Calculated properties

| Formula | Space group | Functional | Result |
|---|---|---|---|
| MnFeRuGa | Cm | DFT-r2SCAN | second-order elastic constant C44 68.9 GPa; second-order elastic constant C55 52.5 GPa; second-order elastic constant C66 102 GPa; second-order elastic constant C15 60.4 GPa; second-order elastic constant C25 -36.7 GPa; second-order elastic constant C35 -15.4 GPa |
| V2W | P-3m1 | DFT-r2SCAN | volume-normalised absorption cross-section of a small spherical particle in water over 400–700 nm 11 μm²/μm³; volume-normalised absorption cross-section of a small spherical particle in water over 700–1350 nm 4.9 μm²/μm³ |
| Ca2MnAl2Si3O12(OH) | P2_1/m | r2SCAN+U | m* of holes at 14° from the normal to (001) 20 m0 |
| NiRh4Ga3 | Pmmm | DFT-r2SCAN | Ni-site V_zz -6.61 ×10²¹ V/m²; EFG asymmetry parameter η at the Ni site 0.12; size of the Ni NMR quadrupolar coupling C_Q 25.9 MHz; highest Ni NQR frequency 13.0 MHz |